Computed values

We ran r²SCAN on HSE06 geometries on interstitial Tc in diamond cubic Si (space group Fd-3m) (charge -1, spin 1, about Td symmetry, nucleus: Si with 4 Si at 2.35 to 2.36 Å, 5.93 Å from the atom with the most spin, mean of 12 alike) (remark: sensitive to the k-mesh) and found that its Voronoi spin population of the atom is 0.010 electrons.
We ran PBEsol on HSE06 geometries on a vacant hafnium site in monoclinic HfO₂ (space group P2₁/c) (charge +1, spin 1/2, about C1 symmetry, nucleus: Hf with 7 O at 2.03 to 2.19 Å, 2.18 Å from the atom with the most spin) (remark: a lower, rearranged state exists; the state is in doubt) and found that its Voronoi spin population of the atom is -0.009 electrons.
We ran DD-PBE0 on HSE06 geometries on a carbon-on-silicon antisite defect next to a vacant silicon site in 4H-CSi (4H polytype, charge -3, spin 1/2, on the hexagonal site of Si and the quasi-cubic site of Si, about Cs symmetry, nucleus: Si with 4 C at 1.86 to 1.92 Å, 1.88 Å from the atom with the most spin, mean of 2 alike) and found that its Voronoi spin population of the atom is 0.008 electrons.